DFT results

ordered CsK$_{0.5}$Rb$_{0.5}$O$_2$Cl [Cm, #8] | HSEsol+SOC | ΔE$_{mix}$ vs. Cm CsRbO$_2$Cl and Cm CsKO$_2$Cl: -0.483 meV atom⁻¹